Computed values

## two-step (AB) thermal ALD of Ru on single-crystal Ru(0001), A = RuH₂(PF₃)₄, B = H₂O, doses: 10 Pa for 2 s then 100 Pa for 10 s, with 5 s purges
a mean-field microkinetic model on rev-vdW-DF2 (worse than guessing on published processes) results
remark: this model missed its lab check; unlimited, CVD-like growth from an endless supply of gas, with solid RuO2 favoured
net Ru GPC at 400 °C: 0.42 atoms/nm²